{"formula": "elementary step SiClI* → SiCl* + I* over the silicon-terminated (021) facet of C49-phase TiSi2 (axis convention a < c < b)", "xc": "RPBE//rev-vdW-DF2", "remark": "not checked against measurements", "reaction energy for separately adsorbed reactants and products [eV]": -0.70}
{"formula": "heavily doped GaAs (F-43m) with 1.56% substitution of Ga by Zn ([Zn] = 3.4×10²⁰ cm⁻³)", "case": "neutral dopants in a periodic supercell, undoped r2SCAN lattice parameters, without SOC", "xc": "TASK on r2SCAN geometries", "remark": "the same calculation in HSE06 missed its lab check", "calculated ΔEg on doping (host-like band edges) [eV]": -0.023}